Relaxed structures from a DFT study of the reaction Ta-N + H2S → Ta-SH + H-N of one molecule with one Ta-N bond in amorphous Ta3N5

They can include metastable forms, forms that only their symmetry keeps from distorting, and reference structures, such as a clean host or a free molecule. Many lattices were held, and may come from another functional. Learned potentials proposed many of the starting structures, and made any amorphous part.

A cell of the film with the gas or its products, at a minimum along the reaction's path (2 H, 70 N, 1 S and 42 Ta atoms), relaxed in r2SCAN+rVV10:
115
Lattice="11.1977 0.3115 -0.0733 0.3127 11.1717 0.2316 -0.0742 0.232 11.2453" pbc="T T T"
Ta 9.17 6.075 0.231
Ta 3.943 8.427 0.3
N 5.862 2.795 0.371
N 0.764 2.816 0.466
Ta 3.258 5.097 0.652
N 7.232 5.196 0.754
Ta 7.921 0.281 0.946
N 10.926 7.201 0.933
N 6.838 10.112 1.143
N 1.641 0.601 1.172
Ta 0.31 10.926 1.161
N 8.255 7.572 1.311
N 9.85 1.378 1.483
N 3.892 6.686 1.463
Ta 10.458 3.484 1.785
Ta 9.742 8.704 1.842
Ta 2.366 2.407 1.934
N 3.802 3.779 1.93
Ta 5.157 10.504 2.112
N 9.552 5.263 2.249
N 0.567 9.302 2.179
N 4.118 1.142 2.26
Ta 5.561 2.604 2.265
N 3.715 9.089 2.263
N 7.296 1.486 2.383
N 1 4.116 2.559
Ta 7.51 5.834 2.855
Ta 0.222 5.936 2.901
N 6.381 4.251 3.049
N 9.13 10.305 3.005
Ta 2.038 9.081 3.38
Ta 9.112 1.18 3.54
N 1.8 7.059 3.536
N 10.437 2.705 3.6
Ta 4.129 6.784 3.601
N 6.209 7.204 3.595
N 10.011 7.757 3.575
N 2.311 2.2 3.879
N 5.466 10.407 4.099
Ta 3.777 0.874 4.388
N 2.521 10.66 4.526
N 5.385 2.158 4.591
N 8.153 5.156 4.62
N 3.696 5.277 4.574
Ta 0.757 3.225 4.686
N 11.267 5.578 4.704
Ta 9.714 9.41 4.659
Ta 6.897 3.493 4.848
Ta 6.064 8.781 4.904
N 8.315 2.055 5.062
N 4.128 8.096 5.105
N 0.609 8.805 5.161
N 10.411 11.306 5.21
N 8.053 9.231 5.631
Ta 0.981 6.914 5.698
Ta 9.599 5.412 5.877
N 0.729 1.518 6.029
Ta 1.242 10.501 6.029
N 5.545 4.36 6.092
N 3.501 1.213 6.312
N 10.09 3.657 6.27
N 1.891 3.919 6.268
Ta 9.924 1.598 6.455
Ta 3.564 5.04 6.487
Ta 5.111 2.228 6.797
N 10.602 7.112 6.761
N 6.203 0.525 6.885
H 8.138 3.204 6.944
N 2.48 6.668 6.889
N 5.789 8.937 6.906
N 7.167 3.024 7.224
Ta 4.033 8.106 7.222
N 2.381 9.359 7.17
Ta 2.086 2.324 7.336
N 8.255 6.048 7.351
Ta 7.34 10.038 7.416
Ta 6.533 5.176 7.612
N 5.015 6.364 7.82
N 3.843 3.465 7.934
N 0.302 10.837 7.873
N 8.998 11.505 7.913
Ta 9.431 7.3 8.363
Ta 7.297 1.42 8.619
N 2.557 0.532 8.83
S 9.561 2.835 8.78
N 8.689 9.072 8.793
N 5.309 1.67 8.91
N 1.079 2.819 9.021
Ta 1.922 9.823 8.996
N 11.308 8.793 9.055
N 3.996 9.203 9.088
Ta 10.238 10.434 9.189
N 6.682 4.401 9.447
N 6.727 10.443 9.485
Ta 4.767 10.925 9.598
H 10.024 1.933 9.674
N 10.367 6.239 9.731
Ta 4.589 3.26 9.936
N 7.893 7.035 9.962
Ta 0.136 4.09 10.189
Ta 1.715 1.46 10.36
N 4.404 5.247 10.441
N 0.517 11.1 10.45
N 7.694 1.578 10.565
Ta 6.091 6.292 10.591
Ta 0.701 7.203 10.59
N 1.559 5.447 10.679
N 2.125 8.516 10.719
Ta 7.551 9.042 10.683
Ta 7.547 3.599 10.927
N 3.224 2.545 10.988
N 5.723 8.136 10.988
N 9.468 4.253 11.214
N 9.345 10.151 11.335
N 4.314 10.668 11.422

A cell of the film after the reaction (2 H, 70 N, 1 S and 42 Ta atoms), relaxed in r2SCAN+rVV10:
115
Lattice="11.1977 0.3115 -0.0733 0.3127 11.1717 0.2316 -0.0742 0.232 11.2453" pbc="T T T"
Ta 9.212 6.093 0.223
N 5.901 2.824 0.33
Ta 3.931 8.384 0.32
N 0.762 2.812 0.472
Ta 3.278 5.063 0.609
N 7.291 5.198 0.757
N 10.932 7.223 0.935
Ta 7.912 0.312 1.055
N 1.663 0.588 1.144
N 6.826 10.163 1.176
Ta 0.303 10.952 1.17
N 8.253 7.58 1.333
N 3.935 6.637 1.444
N 9.873 1.398 1.534
Ta 10.459 3.489 1.787
Ta 9.756 8.721 1.838
Ta 2.343 2.399 1.926
N 3.786 3.767 1.944
Ta 5.117 10.498 2.11
N 4.104 1.14 2.234
Ta 5.503 2.634 2.185
N 0.566 9.306 2.165
N 9.583 5.298 2.251
N 3.705 9.045 2.269
N 7.318 1.575 2.465
N 0.998 4.113 2.569
Ta 7.54 5.905 2.789
N 6.367 4.316 2.941
Ta 0.236 5.92 2.9
N 9.148 10.357 3.005
Ta 2.021 9.067 3.377
Ta 9.108 1.236 3.618
N 10.38 2.767 3.628
Ta 4.152 6.785 3.578
N 1.824 7.045 3.553
N 6.219 7.242 3.565
N 10.004 7.786 3.577
N 2.255 2.172 3.862
N 5.448 10.41 4.085
Ta 3.716 0.864 4.382
N 2.5 10.649 4.503
N 5.338 2.147 4.566
Ta 6.956 3.549 4.641
N 8.193 5.165 4.554
N 3.839 5.255 4.554
Ta 9.727 9.437 4.644
Ta 0.729 3.229 4.737
N 11.269 5.606 4.709
Ta 6.029 8.783 4.888
N 4.131 8.105 5.089
N 0.602 8.826 5.141
N 8.301 2.097 5.191
N 10.396 11.339 5.26
N 8.054 9.238 5.594
Ta 0.988 6.934 5.694
Ta 9.598 5.434 5.877
N 5.765 4.259 5.999
Ta 1.235 10.524 6.03
N 0.733 1.531 6.062
N 1.949 3.918 6.229
N 3.497 1.141 6.321
N 10.161 3.697 6.259
Ta 9.923 1.657 6.534
Ta 3.644 5.027 6.457
Ta 5.22 2.154 6.623
N 6.233 0.485 6.795
N 10.598 7.133 6.755
H 7.665 2.803 6.944
N 2.494 6.619 6.851
N 5.798 8.921 6.918
N 2.356 9.319 7.135
Ta 4.041 8.064 7.217
Ta 2.189 2.347 7.327
Ta 7.376 9.994 7.335
N 8.284 6.027 7.379
Ta 6.586 5.113 7.597
N 6.965 2.924 7.691
N 5.019 6.287 7.664
N 8.675 0.448 7.78
N 3.942 3.451 7.848
N 0.297 10.812 7.875
Ta 9.464 7.323 8.376
N 2.533 0.444 8.844
Ta 7.107 1.203 8.824
S 9.589 3.04 8.808
N 8.689 9.101 8.759
N 5.153 1.543 9.028
N 1.146 2.81 9.008
Ta 1.889 9.752 8.962
N 11.284 8.784 9.068
N 3.944 9.085 9.071
Ta 10.224 10.488 9.186
N 6.693 4.589 9.5
N 6.71 10.418 9.458
Ta 4.719 10.823 9.6
H 9.971 2.09 9.687
N 10.384 6.234 9.732
Ta 4.598 3.237 9.908
N 7.924 7.092 10.001
Ta 0.182 4.08 10.176
Ta 1.73 1.428 10.337
N 4.419 5.269 10.402
N 0.456 11.158 10.457
N 7.756 1.607 10.624
Ta 0.708 7.213 10.593
N 1.585 5.466 10.666
Ta 6.105 6.299 10.655
Ta 7.565 9.046 10.702
N 2.102 8.539 10.757
Ta 7.615 3.63 10.854
N 3.203 2.619 10.97
N 5.731 8.176 10.987
N 9.497 4.282 11.234
N 9.308 10.162 11.354
N 4.282 10.629 11.422

A cell of the film with the gas or its products, at a minimum along the reaction's path (2 H, 70 N, 1 S and 42 Ta atoms), relaxed in r2SCAN+rVV10:
115
Lattice="11.1977 0.3115 -0.0733 0.3127 11.1717 0.2316 -0.0742 0.232 11.2453" pbc="T T T"
Ta 9.142 6.034 0.195
N 4.358 10.392 0.186
Ta 3.921 8.375 0.319
N 5.919 2.628 0.392
N 0.789 2.765 0.492
N 7.225 5.205 0.638
Ta 3.277 5.027 0.671
N 10.904 7.184 0.943
Ta 7.855 0.246 0.985
N 6.795 10.101 1.097
Ta 11.463 11.207 1.074
N 1.61 0.538 1.197
N 8.21 7.519 1.336
N 9.816 1.343 1.476
N 3.775 6.66 1.488
Ta 10.464 3.485 1.788
Ta 9.69 8.669 1.823
N 3.82 3.693 1.943
Ta 2.36 2.336 1.969
Ta 5.122 10.474 2.134
N 0.501 9.271 2.16
N 4.083 1.093 2.283
Ta 5.551 2.573 2.344
N 9.539 5.242 2.272
N 3.701 9.062 2.282
N 7.266 1.403 2.448
N 0.982 4.13 2.574
Ta 7.474 5.876 2.776
Ta 0.218 5.957 2.91
N 6.41 4.239 2.999
N 9.084 10.281 2.98
Ta 1.984 9.127 3.347
Ta 9.123 1.138 3.493
N 1.798 7.123 3.548
N 6.151 7.214 3.548
N 10.499 2.619 3.551
Ta 4.069 6.801 3.59
N 9.961 7.716 3.589
N 2.295 2.179 3.909
N 5.46 10.385 4.109
Ta 3.751 0.852 4.415
N 3.607 5.261 4.514
N 2.504 10.661 4.542
N 5.36 2.208 4.592
N 8.076 5.278 4.626
Ta 0.724 3.272 4.682
Ta 9.674 9.386 4.653
N 0.24 5.362 4.822
Ta 6.949 3.571 4.876
Ta 6.044 8.757 4.913
N 8.354 2.14 4.973
N 0.586 8.835 5.092
N 4.13 8.049 5.164
N 10.353 11.295 5.223
N 8.027 9.194 5.638
Ta 1.113 6.992 5.732
Ta 9.636 5.56 5.751
N 10.199 3.786 6.018
Ta 1.194 10.481 6.028
N 0.66 1.496 6.073
N 5.521 4.434 6.111
N 3.516 1.142 6.344
N 1.92 3.811 6.261
Ta 9.819 1.755 6.353
Ta 3.506 4.926 6.409
N 10.665 7.249 6.694
Ta 5.118 2.266 6.766
N 6.282 0.587 6.896
N 5.765 8.989 6.916
N 7.18 3.04 7.019
N 2.618 6.567 7
N 2.368 9.254 7.136
Ta 2.068 2.197 7.335
Ta 4.049 8.107 7.282
N 8.483 5.934 7.406
Ta 7.331 10.055 7.443
Ta 6.679 5.131 7.577
N 8.737 0.458 7.71
N 3.853 3.421 7.948
N 0.334 10.678 7.871
H 9.17 4.266 8.13
N 5.426 6.496 8.199
Ta 7.351 1.67 8.422
Ta 9.58 7.36 8.38
S 9.594 3.049 8.578
N 8.735 9.117 8.727
N 2.516 0.466 8.812
N 5.389 1.605 8.949
N 1.136 2.782 9.04
Ta 1.896 9.737 8.998
N 11.283 8.719 9.097
N 3.959 9.16 9.104
Ta 10.234 10.472 9.151
N 6.715 4.215 9.344
N 6.598 10.22 9.434
Ta 4.727 10.902 9.612
N 10.407 6.179 9.728
Ta 4.59 3.188 9.911
N 7.976 7.101 9.935
Ta 0.158 4.027 10.206
Ta 6.044 6.349 10.238
Ta 1.707 1.407 10.373
H 9.007 1.665 10.449
N 0.478 11.085 10.443
N 7.984 1.589 10.499
N 4.465 5.154 10.517
Ta 0.714 7.149 10.63
N 1.584 5.394 10.714
N 2.099 8.508 10.747
Ta 7.544 9.04 10.658
N 3.252 2.443 10.978
Ta 7.464 3.669 10.986
N 5.688 8.033 11.001
N 9.474 4.215 11.208
N 9.295 10.108 11.353

A cell of the film after the reaction (2 H, 70 N, 1 S and 42 Ta atoms), relaxed in r2SCAN+rVV10:
115
Lattice="11.1977 0.3115 -0.0733 0.3127 11.1717 0.2316 -0.0742 0.232 11.2453" pbc="T T T"
Ta 9.148 6.04 0.187
N 4.343 10.369 0.219
Ta 3.907 8.357 0.345
N 5.906 2.621 0.42
N 0.79 2.758 0.463
Ta 3.256 5.002 0.657
N 7.248 5.198 0.688
N 10.915 7.205 0.929
Ta 7.853 0.275 1.009
N 6.802 10.12 1.103
Ta 11.447 11.232 1.075
N 1.615 0.531 1.18
N 8.226 7.522 1.33
N 9.802 1.363 1.497
N 3.732 6.635 1.485
Ta 10.475 3.466 1.76
Ta 9.697 8.688 1.827
Ta 2.365 2.325 1.941
N 3.817 3.671 1.925
N 0.488 9.277 2.129
Ta 5.132 10.463 2.143
N 9.611 5.256 2.245
N 4.1 1.086 2.301
N 3.699 9.047 2.303
Ta 5.554 2.595 2.357
N 7.25 1.408 2.499
N 1.006 4.114 2.556
Ta 7.474 5.899 2.774
Ta 0.184 5.915 2.879
N 6.376 4.271 3.038
N 9.078 10.305 2.987
Ta 1.959 9.109 3.321
Ta 9.091 1.187 3.547
N 6.151 7.221 3.515
N 10.476 2.653 3.561
Ta 4.038 6.788 3.578
N 1.807 7.144 3.578
N 9.956 7.734 3.581
N 2.271 2.134 3.875
N 5.445 10.365 4.126
Ta 3.658 0.778 4.38
N 3.558 5.206 4.408
N 8.201 5.258 4.542
N 2.483 10.623 4.533
Ta 9.663 9.399 4.647
N 5.314 2.29 4.684
Ta 0.747 3.272 4.669
N 0.268 5.371 4.803
Ta 6.924 3.685 4.934
Ta 6.028 8.722 4.914
N 8.355 2.2 5.053
N 0.554 8.83 5.1
N 4.161 7.995 5.194
N 10.336 11.308 5.239
Ta 1.166 6.993 5.728
N 8.035 9.155 5.664
Ta 9.686 5.561 5.753
N 5.685 4.981 5.941
N 10.256 3.797 6.05
N 0.683 1.48 6.056
Ta 1.187 10.443 6.052
N 1.988 3.77 6.21
N 3.46 1.015 6.333
Ta 3.614 4.91 6.312
Ta 9.867 1.768 6.368
Ta 5.121 2.026 6.69
N 10.727 7.209 6.725
N 6.351 0.547 6.91
N 5.763 8.979 6.928
N 2.68 6.487 6.967
N 6.936 3.149 7.055
N 2.331 9.154 7.145
Ta 2.086 2.199 7.306
N 8.449 5.997 7.362
Ta 4.093 8.035 7.351
Ta 7.349 9.974 7.464
Ta 6.651 5.219 7.587
N 8.746 0.525 7.755
N 3.988 3.401 7.834
N 0.334 10.679 7.871
H 9.128 4.328 8.104
N 5.383 6.558 8.334
Ta 7.337 1.728 8.439
Ta 9.59 7.36 8.366
S 9.525 3.097 8.536
N 8.752 9.124 8.732
N 2.515 0.434 8.823
N 5.419 1.531 9.026
N 1.126 2.781 9
Ta 1.893 9.7 8.988
N 11.277 8.733 9.105
N 3.951 9.138 9.113
Ta 10.228 10.498 9.161
N 6.692 4.187 9.374
N 6.562 10.138 9.428
Ta 4.713 10.882 9.649
N 10.397 6.176 9.712
Ta 4.612 3.175 9.857
N 7.963 7.101 9.942
Ta 0.152 4.029 10.176
Ta 6.029 6.357 10.296
Ta 1.7 1.411 10.352
H 9.008 1.673 10.447
N 0.446 11.12 10.445
N 7.986 1.608 10.51
N 4.468 5.123 10.538
Ta 0.711 7.149 10.617
N 1.571 5.382 10.685
N 2.093 8.501 10.748
Ta 7.544 9.044 10.679
N 3.261 2.436 10.933
Ta 7.447 3.668 11.012
N 5.684 8.03 11.078
N 9.475 4.216 11.196
N 9.281 10.133 11.358

A cell of the film after the gas was taken out (70 N and 42 Ta atoms), relaxed in r2SCAN+rVV10:
112
Lattice="11.1977 0.3115 -0.0733 0.3127 11.1717 0.2316 -0.0742 0.232 11.2453" pbc="T T T"
Ta 9.124 6.069 0.19
N 4.338 10.4 0.216
Ta 3.917 8.39 0.34
N 5.856 2.706 0.361
N 0.811 2.821 0.463
Ta 3.25 5.072 0.673
N 7.232 5.209 0.656
Ta 7.971 0.367 0.76
N 10.89 7.182 0.953
N 6.855 10.195 1.039
Ta 11.487 11.158 1.098
N 1.588 0.576 1.186
N 8.212 7.541 1.347
N 9.843 1.332 1.464
N 3.796 6.673 1.519
Ta 10.464 3.482 1.777
Ta 2.373 2.361 1.925
N 3.813 3.718 1.902
Ta 9.685 8.67 1.863
Ta 5.196 10.494 2.097
N 9.524 5.206 2.223
N 0.551 9.258 2.219
N 4.126 1.106 2.266
N 7.311 1.462 2.334
Ta 5.587 2.58 2.279
N 3.736 9.081 2.297
N 0.985 4.105 2.569
Ta 7.506 5.818 2.814
Ta 0.208 5.945 2.941
N 9.095 10.264 3.017
N 6.395 4.232 3.057
Ta 9.091 1.11 3.445
Ta 2.048 9.068 3.391
N 10.438 2.663 3.578
Ta 4.128 6.754 3.62
N 1.789 7.047 3.571
N 6.198 7.177 3.598
N 9.977 7.715 3.589
N 2.322 2.171 3.872
N 5.491 10.381 4.091
Ta 3.787 0.842 4.39
N 3.657 5.217 4.544
N 2.53 10.63 4.548
N 5.378 2.16 4.634
Ta 0.767 3.193 4.65
N 8.179 5.162 4.63
Ta 9.695 9.383 4.679
N 0.118 5.265 4.819
Ta 6.961 3.51 4.912
Ta 6.065 8.757 4.905
N 8.306 2.036 4.974
N 4.143 8.037 5.156
N 0.596 8.769 5.16
N 10.392 11.282 5.183
Ta 1.069 6.902 5.742
N 8.035 9.203 5.662
Ta 9.626 5.408 5.917
N 0.699 1.469 5.993
Ta 1.218 10.456 6.035
N 5.526 4.358 6.168
N 3.484 1.151 6.33
Ta 9.806 1.668 6.32
N 1.876 3.823 6.26
N 10.12 3.66 6.378
Ta 3.5 4.902 6.437
Ta 5.066 2.225 6.786
N 10.684 7.122 6.766
N 6.319 0.596 6.921
N 5.738 8.996 6.906
N 2.61 6.565 6.98
N 7.307 3.102 7.102
N 2.402 9.276 7.16
Ta 1.999 2.199 7.344
Ta 4.038 8.088 7.303
N 8.356 6.115 7.37
Ta 7.276 10.028 7.451
Ta 6.674 5.15 7.607
N 8.85 0.673 7.793
N 0.341 10.702 7.868
N 3.777 3.395 7.956
N 5.374 6.49 8.218
Ta 7.314 1.719 8.449
Ta 9.53 7.409 8.38
N 8.739 9.214 8.709
N 2.482 0.516 8.818
N 5.335 1.614 8.928
N 0.817 2.728 8.976
Ta 1.889 9.753 9.008
N 11.267 8.765 9.101
N 3.955 9.187 9.124
Ta 10.236 10.546 9.19
N 6.749 4.256 9.372
N 6.542 10.213 9.431
Ta 4.677 10.945 9.638
N 10.373 6.231 9.721
Ta 4.557 3.198 9.925
N 7.95 7.154 9.945
Ta 0.144 4.107 10.198
Ta 6.037 6.358 10.288
Ta 1.578 1.446 10.362
N 7.943 1.696 10.394
N 4.444 5.176 10.521
N 0.539 11.028 10.469
Ta 0.682 7.195 10.626
N 1.573 5.442 10.67
Ta 7.509 9.094 10.674
N 2.099 8.509 10.76
N 3.199 2.414 10.919
Ta 7.499 3.65 10.973
N 5.689 8.054 11.04
N 9.502 4.213 11.11
N 9.346 10.17 11.353

A cell of the film with the gas or its products, at a minimum along the reaction's path (2 H, 70 N, 1 S and 42 Ta atoms), relaxed in r2SCAN+rVV10:
115
Lattice="11.4739 -0.0054 -0.1285 -0.0057 10.9407 -0.2157 -0.1286 -0.2214 11.2567" pbc="T T T"
H 2.677 9.441 -0.153
Ta 4.051 4.419 -0.048
Ta 6.98 4.967 0.073
N 3.867 6.988 0.257
N 10.658 3.195 0.504
N 10.109 10.325 0.526
Ta 2.214 1.749 0.637
Ta 11.036 8.598 0.567
N 6.422 0.499 0.817
N 9.889 7.054 0.92
N 7.641 3.298 0.999
N 2.608 3.616 1.04
N 7.138 6.635 1.01
N 5.783 8.693 1.01
Ta 10.577 1.326 1.19
Ta 10.947 5.088 1.178
N 5.121 4.99 1.485
Ta 2.399 7.529 1.505
N 1.158 6.047 1.617
N 3.429 0.7 1.727
Ta 5.148 10.454 1.651
N 0.836 1.117 2.135
Ta 5.405 7.035 2.242
N 0.776 8.979 2.321
N 3.463 9.102 2.432
Ta 8.473 6.822 2.639
Ta 1.998 10.585 2.603
N 9.512 4.932 2.743
N 9.429 1.585 2.761
N 0.395 4.021 2.794
Ta 2.231 4.688 2.817
Ta 8.385 3.209 2.85
N 3.458 6.484 2.982
Ta 5.362 4.083 3.265
N 6.692 5.787 3.389
N 7.683 8.39 3.368
N 6.589 2.583 3.532
N 5.758 10.596 3.537
N 3.611 3.34 3.567
N 10.179 7.5 3.826
Ta 10.902 4.244 4.342
N 5.311 7.762 4.258
Ta 3.401 8.354 4.304
Ta 0.09 8.726 4.33
N 2.023 10.321 4.483
N 10.504 10.393 4.521
Ta 10.066 1.377 4.739
N 9.072 3.294 4.842
N 1.878 4.694 4.81
Ta 6.748 9.224 4.847
Ta 5.937 1.296 4.914
N 1.731 7.532 4.906
N 0.159 2.432 5.097
N 5.088 4.674 5.134
Ta 6.202 6.265 5.432
N 8.148 5.872 5.45
N 4.084 1.655 5.574
Ta 3.454 3.735 5.679
N 11.038 5.503 5.82
Ta 9.666 6.955 5.827
N 4 9.336 5.949
N 7.047 0.081 6.041
N 8.542 8.756 5.991
Ta 3.098 0.168 6.242
Ta 1.65 6.056 6.185
N 6.851 2.518 6.301
N 11.243 8.463 6.257
Ta 9.97 10.09 6.489
Ta 7.95 4.01 6.604
N 9.798 1.187 6.688
N 6.176 8.082 6.689
N 3.498 5.809 6.757
Ta 0.416 2.316 7.114
N 1.657 3.813 7.193
N 1.587 0.829 7.332
N 6.502 5.276 7.289
Ta 7.784 1.25 7.619
N 4.332 3.319 7.781
Ta 4.47 8.976 7.838
N 9.46 7.017 7.887
Ta 7.731 8.449 7.957
N 8.586 3.086 8.145
N 11.275 10.309 8.135
N 3.935 0.045 8.183
Ta 4.806 5.202 8.167
N 8.609 10.235 8.204
N 1.031 6.437 8.261
Ta 0.242 8.32 8.315
N 2.131 8.886 8.463
N 11.237 2.931 8.691
N 4.389 7.254 8.842
Ta 4.53 1.835 8.975
Ta 1.001 4.617 8.976
N 6.458 1.202 9.057
N 6.08 9.237 9.084
Ta 1.812 0.008 9.19
H 6.286 10.148 9.508
N 2.716 5.023 9.768
Ta 9.363 6.566 9.782
Ta 2.622 7.09 9.803
N 7.631 7.424 9.783
N 10.474 8.413 9.836
Ta 10.089 10.525 9.765
Ta 9.763 3.319 9.908
N 2.784 1.692 10.015
N 5.529 5.434 10.073
N 8.427 4.788 10.186
N 10.977 5.086 10.227
N 9.063 1.273 10.472
Ta 5.769 7.547 10.5
S 3.666 9.78 10.556
N 0.563 0.405 10.713
N 5.243 2.82 10.717
Ta 6.973 1.603 11.004
N 1.267 7.849 11.042

A cell of the film after the reaction (2 H, 70 N, 1 S and 42 Ta atoms), relaxed in r2SCAN+rVV10:
115
Lattice="11.4739 -0.0054 -0.1285 -0.0057 10.9407 -0.2157 -0.1286 -0.2214 11.2567" pbc="T T T"
Ta 4.048 4.465 -0.042
Ta 6.984 4.968 0.083
N 3.87 6.946 0.243
N 10.633 3.209 0.52
N 10.104 10.337 0.537
Ta 11.047 8.613 0.572
Ta 2.254 1.749 0.656
N 6.355 0.503 0.794
N 9.899 7.063 0.916
N 7.618 3.295 1.016
N 2.614 3.619 1.035
N 7.138 6.646 1.012
N 5.756 8.709 0.989
Ta 10.606 1.336 1.186
Ta 10.965 5.108 1.173
N 5.125 5.006 1.501
Ta 2.424 7.556 1.463
N 1.179 6.072 1.617
Ta 5.148 10.449 1.724
N 3.477 0.731 1.778
N 0.867 1.124 2.127
Ta 5.414 7.045 2.254
N 0.787 9.001 2.321
N 3.479 9.109 2.457
Ta 8.475 6.827 2.639
Ta 2.02 10.591 2.616
N 9.525 4.94 2.743
N 9.454 1.598 2.762
N 0.411 4.037 2.785
Ta 2.246 4.707 2.815
Ta 8.403 3.217 2.852
N 3.462 6.506 2.986
Ta 5.377 4.08 3.268
N 6.703 5.787 3.398
N 7.672 8.387 3.369
N 6.604 2.58 3.547
N 3.619 3.35 3.57
N 5.788 10.603 3.56
N 10.173 7.513 3.823
Ta 10.925 4.245 4.339
N 5.317 7.761 4.27
Ta 3.397 8.338 4.31
Ta 0.086 8.744 4.325
N 2.007 10.329 4.495
N 10.484 10.402 4.521
Ta 10.063 1.39 4.747
N 9.077 3.304 4.846
N 1.875 4.695 4.808
Ta 5.947 1.314 4.941
N 1.717 7.536 4.911
Ta 6.756 9.22 4.868
N 0.166 2.431 5.1
N 5.098 4.666 5.138
Ta 6.202 6.261 5.438
N 8.15 5.879 5.469
N 4.083 1.651 5.587
Ta 3.453 3.735 5.676
N 11.042 5.51 5.813
Ta 9.674 6.959 5.823
N 4.009 9.342 5.939
N 8.535 8.754 5.997
N 7.056 0.086 6.058
Ta 1.654 6.059 6.187
N 11.23 8.48 6.244
Ta 3.094 0.165 6.258
N 6.857 2.524 6.317
Ta 9.958 10.1 6.487
Ta 7.955 4.018 6.615
N 9.802 1.2 6.701
N 3.507 5.818 6.748
N 6.176 8.087 6.7
Ta 0.417 2.314 7.123
N 1.657 3.816 7.192
N 6.502 5.275 7.296
N 1.586 0.828 7.35
Ta 7.787 1.254 7.641
N 4.323 3.321 7.782
Ta 4.478 8.966 7.825
N 9.505 7.041 7.897
Ta 7.733 8.452 7.967
N 11.253 10.299 8.136
N 3.925 0.021 8.206
N 8.583 3.098 8.162
Ta 4.802 5.202 8.171
N 8.591 10.241 8.208
N 1.029 6.436 8.254
Ta 0.196 8.306 8.308
N 2.099 8.862 8.415
N 11.241 2.937 8.699
N 4.407 7.256 8.845
Ta 4.515 1.836 8.977
Ta 1.006 4.621 8.979
N 6.44 1.204 9.061
N 6.064 9.231 9.107
Ta 1.778 -0.016 9.211
H 6.308 10.147 9.496
N 2.719 5.037 9.758
Ta 9.376 6.575 9.8
Ta 2.604 7.128 9.765
N 7.637 7.413 9.774
Ta 10.076 10.54 9.777
Ta 9.764 3.322 9.915
N 10.459 8.43 9.851
N 2.786 1.646 10.026
N 5.545 5.426 10.07
N 8.439 4.797 10.21
N 10.986 5.09 10.235
N 9.04 1.282 10.468
Ta 5.778 7.534 10.501
H 4.506 10.458 10.513
S 3.407 9.679 10.645
N 0.52 0.436 10.711
N 5.225 2.838 10.714
Ta 6.946 1.612 11.01
N 1.26 7.839 11.02

A cell of the film with the gas or its products, at a minimum along the reaction's path (2 H, 70 N, 1 S and 42 Ta atoms), relaxed in r2SCAN+rVV10:
115
Lattice="11.1977 0.3115 -0.0733 0.3127 11.1717 0.2316 -0.0742 0.232 11.2453" pbc="T T T"
Ta 9.115 6.075 0.234
N 9.412 9.889 0.209
N 4.358 10.397 0.195
N 5.849 2.715 0.288
Ta 3.959 8.39 0.343
N 0.767 2.763 0.547
Ta 3.351 5.055 0.64
N 7.186 5.248 0.591
Ta 7.963 0.336 0.736
N 6.846 10.134 1.033
Ta 11.415 11.045 1.076
N 1.526 0.484 1.161
N 10.842 7.122 1.153
N 8.167 7.532 1.367
N 9.774 1.186 1.507
N 3.843 6.662 1.517
Ta 2.335 2.275 1.924
Ta 10.412 3.509 1.887
N 3.756 3.667 1.884
Ta 9.616 8.632 2.083
Ta 5.224 10.477 2.112
N 4.061 1.074 2.224
Ta 5.53 2.553 2.151
N 0.491 9.154 2.243
N 7.199 1.328 2.333
N 9.349 5.139 2.324
N 3.749 9.094 2.31
N 0.86 4.175 2.712
Ta 7.499 5.904 2.708
N 6.457 4.191 2.852
Ta 0.41 6.057 3.107
N 9.078 10.163 3.203
Ta 8.973 1.044 3.434
Ta 2.03 9.134 3.414
N 6.228 7.383 3.478
N 10.399 2.53 3.556
Ta 4.283 6.851 3.571
N 2.002 7.102 3.741
N 2.158 2.062 3.808
N 9.818 7.545 3.753
N 5.481 10.464 4.101
Ta 3.626 0.824 4.319
N 4.327 5.157 4.345
N 5.197 2.223 4.646
N 2.456 10.626 4.634
Ta 6.741 3.662 4.728
N 8.1 2.263 4.803
Ta 0.593 3.369 4.753
N 7.795 5.42 4.787
Ta 6.096 8.862 4.913
N 0.302 5.521 4.971
Ta 9.738 9.258 4.976
N 0.647 8.925 5.075
N 4.274 8.059 5.206
N 10.178 11.346 5.318
Ta 9.525 5.937 5.601
N 8 9.132 5.801
N 2.129 3.621 5.945
N 10.165 4.072 5.908
Ta 1.248 7.234 5.937
Ta 0.876 10.83 5.945
N 0.453 1.643 6.146
Ta 3.777 4.652 6.107
Ta 9.471 2.231 6.23
N 3.409 1.005 6.342
N 5.75 4.022 6.478
N 10.444 7.728 6.507
Ta 5.043 1.973 6.72
N 3.063 6.28 6.703
N 6.544 0.702 6.833
N 5.66 9.217 6.915
Ta 4.212 7.895 7.3
N 2.203 8.435 7.347
Ta 2.045 2.173 7.386
N 8.166 3.174 7.428
N 8.719 6.025 7.406
Ta 7.265 10.05 7.501
Ta 6.983 5.115 7.578
N 9.061 0.721 7.802
S 1.093 5.375 7.838
N 0.525 10.387 7.787
N 3.676 3.282 7.913
H 10.949 5.441 7.887
N 5.7 6.541 8.098
Ta 7.519 1.707 8.48
H 1.02 6.569 8.472
Ta 9.633 7.517 8.46
N 8.765 9.25 8.746
N 2.438 0.447 8.779
N 5.439 1.633 8.869
N 0.788 2.681 9.028
N 4.027 9.203 9.049
Ta 1.98 9.489 8.955
Ta 10.323 10.549 9.107
N 11.274 8.642 9.207
N 6.776 4.282 9.329
N 6.571 10.254 9.447
Ta 4.659 10.968 9.616
Ta 4.539 3.19 9.794
N 10.393 6.27 9.908
N 8.017 7.17 9.931
Ta 6.064 6.365 10.187
Ta 1.554 1.365 10.344
Ta 0.146 4.073 10.297
N 7.962 1.72 10.433
N 4.436 5.206 10.369
N 0.506 10.968 10.441
Ta 7.532 9.102 10.702
N 3.194 2.389 10.793
N 2.154 8.42 10.771
N 1.541 5.415 10.945
Ta 0.656 7.152 10.862
Ta 7.498 3.689 10.955
N 5.703 8.044 10.984
N 9.489 4.205 11.177
